Simulation summary

According to ωB97M-V//ωB97X-D3(BJ), RuI⁺ formation from gaseous RuOI⁺ by neutral loss of O (remark: not checked against measurements; a ground state's spin is unsure; spin-contaminated) has a dissociation energy at 0 K of 3.46 eV.
According to ωB97M-V//ωB97X-D3(BJ), the gas-phase dissociation Te(OH)⁻ → Te⁻ + OH (remark: not checked against measurements) has a dissociation energy at 0 K of 2.48 eV.
According to ωB97M-V//ωB97X-D3(BJ), the gas-phase dissociation AlCpCl2⁺ → AlCpCl + Cl⁺ (remark: not checked against measurements) has a dissociation energy at 0 K of 8.99 eV.
At the ωB97M-V//ωB97X-D3(BJ) level, the gas-phase dissociation Zn(OtBu)⁻ → Zn + OtBu⁻ (remark: not checked against measurements) shows a dissociation energy at 0 K of 1.15 eV.
At the ωB97M-V//ωB97X-D3(BJ) level, Ni(OAc)⁻(g) → Ni⁻(g) + OAc(g) (remark: not checked against measurements; a ground state's spin is unsure) shows a dissociation energy at 0 K of 3.76 eV.
At the ωB97M-V//ωB97X-D3(BJ) level, the gas-phase dissociation isoprene⁺ → CH3CCH2⁺ + C2H3 (parent molecule: 2-methyl-1,3-butadiene) (remark: not checked against measurements) shows a dissociation energy at 0 K of 3.57 eV.
At the ωB97M-V//ωB97X-D3(BJ) level, the gas-phase dissociation SiH2(OMe)2⁺ → SiH2(OMe)⁺ + OCH3 (remark: not checked against measurements) shows a dissociation energy at 0 K of 2.01 eV.
According to ωB97M-V//ωB97X-D3(BJ), PO₂⁻ formation by gas-phase elimination of atomic Br from PO₂Br⁻ (remark: not checked against measurements) has a dissociation energy at 0 K of 1.57 eV.